With r²SCAN+rVV10, we obtain for an O atom (in Cl3OW; bonded to W, and to Ru of the surface) of reacted WOCl4 (split into Cl3OW (on Ru) and Cl (on Ru)) on adsorbate-free Ru (0001) facet (adsorbate coverage of 0.99 per nm²) (remark: other products may be lower) a d_O-W of 1.76 angstrom, an O–Ru bond length to the surface of 2.11 angstrom and a height along the surface normal, measured from the adsorbate-free slab's topmost heavy atom of 2.1 angstrom.

With r²SCAN+rVV10, we obtain for an O atom (in Cl3OW; bonded to W, and to Ir of the surface) of reacted WOCl4 (split into Cl3OW (on Ir) and Cl (on Ir)) on adsorbate-free Ir (111) facet (adsorbate coverage of 0.98 per nm²) (remark: other products may be lower) a d_O-W of 1.78 angstrom, an O–Ir bond length to the surface of 2.08 angstrom and a height along the surface normal, measured from the adsorbate-free slab's topmost heavy atom of 2.1 angstrom.